compound	system	theory	remark	Co 2p3/2 core-level binding energy relative to E_F (calibrated against one experimental peak) [eV]
clean Co(0001) surface	surface Co atom (bonded to 9 Co, and to C of the adsorbate; level with the adsorbate-free surface's top heavy atom; one of 3 alike) beside the adsorbed product of the step SiMe3* → SiMe2* + Me* (earlier: SiMe3(NMe2) dissociates at its bond to NMe2), coverage 1.19 per nm²	RPBE ΔSCF on r2SCAN+rVV10 geometries	its lab check passed, but had no case like this; its calibration, in a metal, may not carry over; the product may have lower forms; about the mean of a spin-split line	778.15
pristine CoSi₂(111) terminated by a complete Si–Co–Si triple layer	surface Co atom (bonded to 7 Si, and to Ti of the adsorbate; 0.5 Å below the adsorbate-free surface's top heavy atom) beside intact adsorbed TiF4, coverage 0.91 per nm²	PBEsol ΔSCF on r2SCAN+rVV10 geometries	its lab check passed, but had no case like this; its calibration, in a metal, may not carry over	778.79
clean Mo(110) surface	Co atom (bonded to 7 C, and to 3 Mo of the surface) of intact adsorbed CoCp(CO)2, coverage 0.89 per nm²	r2SCAN ΔSCF on r2SCAN+rVV10 geometries	its lab check passed, but had no case like this; its calibration, in a metal, may not carry over; less sure for a transition metal in a compound	779.18
clean Rh(111) surface	Co atom (in C10H10Co2O4; bonded to 4 C, and to 3 Rh of the surface) of reacted dicobalt hexacarbonyl tert-butylacetylene (split into C10H10Co2O4 (on Rh) and 2 × CO (on Rh)), coverage 1.01 per nm²	r2SCAN ΔSCF on r2SCAN+rVV10 geometries	its lab check passed, but had no case like this; its calibration, in a metal, may not carry over; other products may be lower; less sure for a transition metal in a compound	778.79
clean (110) surface of RuAl	Co atom (bonded to 7 C, and to 2 Al of the surface) of intact adsorbed CoCp(CO)2, coverage 1.00 per nm²	r2SCAN ΔSCF on r2SCAN+rVV10 geometries	its lab check passed, but had no case like this; its calibration, in a metal, may not carry over; less sure for a transition metal in a compound	779.02